First-principles data

## ScMg3Au12 (No. 123)
DFT-r2SCAN results
average volume per atom: 18 Å3/atom

## CaCu3Rh4O12 (No. 204)
DFT-r2SCAN results
reflectivity at 450 nm: 29 %
reflectivity at 550 nm: 33 %
reflectivity at 633 nm: 34 %
reflectivity at 650 nm: 33 %

## Co3P2 (tricobalt diphosphide) (No. 115)
DFT-r2SCAN results
nearest-neighbour Co–P distance: 2.14 Å

## K5TcO4Cl2 (Amm2)
DFT-r2SCAN results
Tc-site V_zz: -5.13 ×10²¹ V/m²
technetium electric field gradient (EFG) asymmetry parameter: 0.49
magnitude of the Tc quadrupole coupling constant: 16.0 MHz
highest ν_NQR(Tc): 2.61 MHz
Cl-site V_zz: -3.02 ×10²¹ V/m²
chlorine electric field gradient (EFG) asymmetry parameter: 0.51

## ZrGa2 (No. 65)
DFT-r2SCAN results
product of resistivity and electron mean free path along the least favourable axis: 27.1 ×10⁻¹⁶ Ω m²

## YAlS3 (No. 62)
DFT-r2SCAN results
G: 43.7 GPa
E-modulus: 113 GPa
Poisson's ratio: 0.29
density ρ: 3.66 g cm⁻³
inverse volume compressibility: 90.0 GPa
universal elastic anisotropy (A_U): 0.23

## Ni2Pt (I41/amd)
DFT-r2SCAN results
N(E_F): 1.20 per eV per atom

## Y2Co3AlGe4 (No. 115)
DFT-r2SCAN results
product of resistivity and electron mean free path along the least favourable axis: 65.0 ×10⁻¹⁶ Ω m²
current spin polarization: 20 %